{"compound": "Hf(NEt2)4 adsorbed on bare β-Mo2N(001)", "system": "coverage 0.69 per nm², intact", "method": "rev-vdW-DF2", "remark": "the surface is metastable, as it has a lower form", "shortest Hf-Mo bond length between adsorbate and surface [Å]": 2.97}
{"compound": "electron-impact fragmentation of TaO(NH2) gas into the cation Ta(NH2)⁺ and the atomic anion O⁻", "method": "PBE0-D3(BJ)//ωB97X-D3(BJ)", "remark": "not checked against measurements; a ground state's spin is unsure", "Eth (thermochemical, 0 K) [eV]": 13.29}
{"compound": "monoclinic HfO2", "space_group": "P2_1/c, No. 14", "system": "C_O-Lu_Hf pair, charge 0, at a 3-fold site of O, C1 symmetry, local vibrational mode: the only one", "method": "RPBE at r2SCAN's lattice", "remark": "its lab check passed, but had no case like this", "harmonic vibrational wavenumber [cm^-1]": 872}
{"compound": "gas-phase ion-pair formation e⁻ + ReMe → Re⁺ + CH3⁻ + e⁻", "method": "r2SCAN-D4//ωB97X-D3(BJ)", "remark": "not checked against measurements", "Eth (thermochemical, 0 K) [eV]": 9.70}
{"compound": "amorphous In-Zn oxide (In:Zn = 1:1)", "system": "O atom (bonded to 2 In and 2 Zn; 3.12 Å from the defect) at an O vacancy holding one H (charge +1; as H on metal; the missing O was bonded to 2 In and 1 Zn; nearest metals In at 2.0 Å, Zn at 2.1 Å, In at 2.2 Å, In at 3.1 Å and Zn at 3.7 Å)", "method": "DFT (r2SCAN)", "remark": "not checked against measurements; a learned potential made the glass; without the cell's charged background, about 0.2 eV higher per unit of positive charge; with the core hole its sign may differ", "initial-state oxygen 1s core-electron binding energy minus its mean value in the film without defects [eV]": 0.47, "change in the atom's initial-state O 1s binding energy on introducing the defect [eV]": -0.06}
{"compound": "isolated system of one neutral krypton atom and one neutral tungsten atom", "system": "lowest electronic state found, classical scattering by the repulsive part of the potential, by centre-of-mass energy", "method": "scalar-relativistic PBE0", "remark": "not checked against measurements", "momentum-transport cross section for collisions at 100 eV [Å²]": 5.10, "momentum-transport cross section for collisions at 300 eV [Å²]": 3.22, "momentum-transport cross section for collisions at 1000 eV [Å²]": 1.80, "momentum-transport cross section for collisions at 3000 eV [Å²]": 0.996}
{"compound": "bare Ru(0001)", "system": "reaction HfCp(NMe2)3 → C11H22HfN3* + H* (by C-H scission; HfCp(NMe2)3 = (cyclopentadienyl)tris(dimethylamido)hafnium) at a full inhibitor layer of aniline (bound by aniline → C6H6N* + ½ H2; 1.9 per nm²), 1.57 nm² cell, gas at 10 Pa", "method": "transition-state theory on optB88-vdW//r2SCAN+rVV10", "remark": "not checked against measurements; with estimated vibrations", "Arrhenius activation energy of the reaction from the adsorbed state at 250 °C [eV]": 0.64, "log10 of the first-order rate constant for reaction of the adsorbed species, in s⁻¹, at 250 °C": 2.2, "log10(k_rev/s⁻¹) at 250 °C": 5.4, "log10 of the reaction probability at 250 °C": -6.1}
{"compound": "vapor-phase conversion of NbBr5 and AlI3 into NbBr4I and AlBrI2 by exchange of ligands", "method": "collision-limit rate theory on PBE0-D3(BJ)//ωB97X-D3(BJ)", "remark": "not checked against measurements; no saddle was found, and the real rate may be far lower", "upper limit to log₁₀ k at 100 °C (high-pressure limit, k in cm³ molecule⁻¹ s⁻¹)": -9.9, "upper limit to log₁₀ k at 200 °C (high-pressure limit, k in cm³ molecule⁻¹ s⁻¹)": -9.8, "upper limit to log₁₀ k at 300 °C (high-pressure limit, k in cm³ molecule⁻¹ s⁻¹)": -9.8, "upper limit to log₁₀ k at 400 °C (high-pressure limit, k in cm³ molecule⁻¹ s⁻¹)": -9.7}
{"compound": "InGaZnO4 (amorphous, low density, 5.53 g/cm³)", "system": "Ga atom (neighbours O at 1.80, 1.82 and 1.85 Å; nearest metal In at 2.99 Å; 2.03 Å from the defect) at an O vacancy (charge +1; the missing O was bonded to 3 In and 1 Ga; nearest metals In at 1.7 Å, Ga at 2.0 Å, In at 2.5 Å, In at 2.5 Å and Zn at 3.3 Å)", "method": "DFT (r2SCAN)", "remark": "not checked against measurements; a learned potential made the glass; this method's Ga and In couplings were 30 to 70% too small in two measured radicals; the isotropic part lacks core polarization; this form is never the stable one in HSE06", "isotropic component of the ⁶⁹Ga hyperfine coupling tensor [MHz]": 670, "smallest-magnitude ⁶⁹Ga A-tensor principal value [MHz]": 625, "⁶⁹Ga hyperfine tensor eigenvalue of second-largest magnitude [MHz]": 629, "⁶⁹Ga HFC tensor principal value of greatest magnitude [MHz]": 757}
{"compound": "CH3C(CH3)NH bound to the silicon-terminated (10-11) face of hexagonal-phase MoSi2", "method": "detailed balance with unit sticking on rev-vdW-DF2", "remark": "this method missed its lab check on binding energies", "log10 of the rate constant for desorption in s⁻¹ at 200 °C": -0.8, "log10 of the rate constant for desorption in s⁻¹ at 300 °C": 2.6, "log10 of the rate constant for desorption in s⁻¹ at 400 °C": 5.0}
{"compound": "*COOH → *CO + *OH on the Al-terminated (100) facet of RuAl", "method": "optB88-vdW//rev-vdW-DF2", "remark": "not checked against measurements", "ΔEr (each adsorbed species calculated separately) [eV]": -0.38}
{"compound": "cobalt diffusion in bulk body-centered cubic niobium", "method": "DFT (r2SCAN)", "remark": "this method missed its lab check", "energy difference between substitutional Co and the most stable state of Co there [eV]": 0.00, "energy penalty for Co as an interstitial or interstitialcy relative to its most stable state there [eV]": 2.03}